Relaxed structures from a DFT study of Zn on Al's site next to interstitial Cu in Al2O3 (R-3c)

They can include metastable forms, forms that only their symmetry keeps from distorting, and reference structures, such as a clean host or a free molecule. Many lattices were held, and may come from another functional. Learned potentials proposed many of the starting structures, and made any amorphous part.

A supercell with the defect (75 Al, 1 Cu, 114 O and 1 Zn atoms, charge +1, net moment 1 μB), relaxed in HSE06:
191
Lattice="4.7596 10.9917 -4.3321 7.1393 -9.6178 -4.3321 -11.8989 -1.374 -4.3321" pbc="T T T"
Al 0.019 0.004 -11.084
Al 0.008 -2.763 -10.588
Al -2.37 1.388 -10.585
Al 2.383 1.379 -10.59
O -0.914 -4.161 -9.788
O -3.105 -2.877 -9.793
O 1.653 -2.867 -9.75
O -0.714 -1.252 -9.798
O -3.315 0.006 -9.793
O 1.469 0.002 -9.756
O -0.699 1.289 -9.786
O -0.924 4.129 -9.751
O -3.112 5.38 -9.75
O -3.114 -5.395 -9.749
O 4.029 -1.263 -9.748
O 6.208 -0.001 -9.73
O 4.03 1.266 -9.746
O -3.105 2.862 -9.744
O 1.656 2.861 -9.747
Al -2.378 -1.375 -9.018
Al -4.763 -5.5 -8.905
Al 0.007 -5.501 -8.913
Al 2.384 -1.379 -8.911
Al 7.116 -1.389 -8.883
Al -4.758 2.754 -8.906
Al 0.003 2.757 -8.914
Al 4.752 2.753 -8.898
Al -2.398 6.86 -8.908
Al -2.371 -4.149 -8.455
Al 0.027 0.021 -8.46
Al -4.755 -8.242 -8.423
Al 2.386 -4.127 -8.429
Al -4.781 0.004 -8.449
Al 4.757 0.004 -8.417
Al -2.378 4.126 -8.428
Al 2.377 4.104 -8.422
Al -4.755 8.243 -8.42
Al 9.518 0.001 -8.282
O -1.545 -2.699 -7.744
O -3.921 -1.422 -7.722
O -1.641 0.004 -7.739
O -3.831 -9.617 -7.595
O -1.658 -8.354 -7.579
O -6.41 -8.349 -7.59
O -4.031 -6.756 -7.583
O 0.725 -6.761 -7.579
O -6.213 -5.492 -7.582
O -1.454 -5.505 -7.582
O 3.307 -5.501 -7.584
O 0.745 -4.251 -7.585
O -4.017 -4.227 -7.571
O 5.488 -4.239 -7.582
O -6.425 -2.636 -7.577
O 3.115 -2.64 -7.588
O 7.858 -2.647 -7.583
O 0.936 -1.366 -7.598
O 5.677 -1.381 -7.582
O 10.451 -1.386 -7.569
O -6.416 -0.11 -7.578
O 3.116 -0.111 -7.582
O 7.852 -0.117 -7.563
O -4.03 1.472 -7.572
O 0.74 1.493 -7.582
O 5.483 1.498 -7.585
O 10.253 1.501 -7.567
O -6.216 2.746 -7.583
O -1.446 2.768 -7.583
O 3.303 2.754 -7.576
O 8.06 2.761 -7.58
O -4.029 4.004 -7.585
O 0.733 4.013 -7.579
O 5.483 4.018 -7.576
O -6.407 5.602 -7.593
O -1.653 5.61 -7.582
O 3.107 5.625 -7.579
O -3.841 6.863 -7.585
O -6.402 8.127 -7.589
O -1.672 8.128 -7.572
O -4.031 9.731 -7.579
O 0.931 6.862 -7.549
Al 0.025 -2.757 -6.778
Al -4.773 -2.736 -6.761
Al -2.361 1.39 -6.776
Al -7.137 -6.866 -6.741
Al -2.382 -6.87 -6.74
Al 2.371 -6.859 -6.729
Al 4.761 -2.755 -6.739
Al 9.514 -2.767 -6.749
Al -7.141 1.375 -6.738
Al 2.39 1.374 -6.741
Al 7.127 1.388 -6.745
Al -4.76 5.489 -6.743
Al -0.013 5.482 -6.729
Al 4.765 5.5 -6.734
Al -2.395 9.615 -6.726
Zn -2.335 -1.38 -6.574
Al -4.766 -5.492 -6.263
Al -0.001 -5.495 -6.263
Al 4.761 -5.499 -6.257
Al -7.14 -1.371 -6.259
Al 2.398 -1.38 -6.27
Al -9.523 2.74 -6.256
Al -4.76 2.748 -6.264
Al 0.006 2.745 -6.263
Al 4.759 2.757 -6.254
Al -2.386 6.868 -6.256
Al 7.141 6.871 -6.259
Al 2.347 -9.601 -6.224
Al 7.124 -1.375 -6.249
Al 2.355 6.832 -6.226
O 1.638 -8.123 -5.403
O 6.401 -8.148 -5.429
O -0.926 -6.861 -5.407
O 3.835 -6.87 -5.416
O -3.117 -5.625 -5.414
O 1.65 -5.609 -5.414
O 6.412 -5.616 -5.415
O -5.501 -4.012 -5.411
O -0.732 -3.995 -5.416
O 4.045 -4.016 -5.416
O 1.5 -2.773 -5.427
O -8.06 -2.747 -5.413
O 6.219 -2.749 -5.409
O -10.236 -1.486 -5.411
O -5.478 -1.486 -5.403
O -0.572 -1.473 -5.417
O 4.036 -1.491 -5.417
O -7.866 0.111 -5.41
O 1.693 0.118 -5.42
O 6.38 0.123 -5.446
O -10.445 1.364 -5.42
O -5.698 1.389 -5.411
O -0.933 1.355 -5.419
O 3.843 1.386 -5.412
O -7.875 2.632 -5.415
O -3.105 2.641 -5.419
O 1.649 2.63 -5.409
O 6.408 2.646 -5.414
O -5.482 4.229 -5.421
O -0.73 4.226 -5.414
O 4.026 4.242 -5.417
O -3.302 5.495 -5.419
O 1.449 5.477 -5.404
O 6.212 5.5 -5.416
O -0.733 6.752 -5.415
O 4.021 6.774 -5.429
O 1.659 8.327 -5.353
O 6.412 8.357 -5.42
O 3.841 9.636 -5.366
O 3.999 -9.727 -5.346
O -3.328 -2.806 -5.341
O -3.165 0.144 -5.335
Al 4.758 -8.224 -4.556
Al -2.372 -4.196 -4.571
Al 2.407 -4.138 -4.578
Al -9.516 -0.002 -4.569
Al 0.08 0.034 -4.596
Al 4.756 0 -4.578
Al -2.379 4.137 -4.577
Al 2.378 4.113 -4.566
Al 4.774 8.236 -4.561
Al -4.843 0.03 -4.548
Cu -2.386 -1.371 -4.39
Al 2.373 -6.868 -4.085
Al -4.811 -2.796 -4.068
Al 0.086 -2.749 -4.117
Al 4.761 -2.746 -4.093
Al -7.164 1.389 -4.088
Al -2.415 1.436 -4.09
Al 2.402 1.381 -4.091
Al -0.001 5.485 -4.084
Al 4.758 5.488 -4.09
O 3.111 -5.384 -3.25
O 0.928 -4.123 -3.25
O -1.64 -2.784 -3.253
O 0.717 1.251 -3.256
O 3.102 5.375 -3.261
O 3.112 -2.863 -3.249
O -4.069 -1.3 -3.154
O 0.737 -1.25 -3.231
O -6.233 0.004 -3.24
O -1.523 -0.023 -3.236
O 3.302 0.003 -3.247
O -4.05 1.259 -3.22
O -1.649 2.861 -3.247
O 3.108 2.859 -3.245
O 0.921 4.112 -3.245
Al 2.396 -1.377 -2.401
Al 0 2.746 -2.402
Al -2.41 -1.371 -2.113
Al 0.033 -0.007 -1.908
